First-principles data

At the DFT-PBEsol level, a neutral Ba-site vacancy (V_{Ba}) in TaScBa₂O₆ (#123) (30 atoms per supercell) shows a theoretical E_LUMO − E_HOMO of 0.000 eV.
At the DFT-r2SCAN level, the (112̄0) surface of Hg₅S₃Te₂ (#160) (8.8 Å thick) shows a theoretical bandgap energy of 1.14 eV.
At the PBE+D3(BJ) level, an isolated sheet of BiSbS₃ (#12) (2-layer-thick film) shows an average nearest-neighbor distance of 2.557 Å, a vertical distance between the top and bottom atoms of 15.35 Å and a mean interlayer spacing ⟨d⟩ of 8.871 Å.
According to DFT (LDA), In₂ScY₃N₆ (#47) (remark: doubtful: it includes the strain energy of another functional's geometry) has a formation energy of -1.37 eV/atom.
At the PBE+D3(BJ) level, a sheet of BiSbSeTe2 (R3m) (2 layers) (remark: doubtful) shows a conduction band minimum below the vacuum level of 4.43 eV.
According to SevenNet-l3i5 (machine-learned potential), the (100) surface of B31 NiSi (5.2 Å thick) has a surface energy γ of 2.00 J/m^2.
According to HSE06@PBE, spinel ZnIn2O4 (Fd-3m) has a theoretical bandgap energy of 2.86 eV.
At the DFT-r2SCAN level, the (100) surface of Al2SeS (Pmn21) (7.5 Å film) shows an IP of 5.48 eV.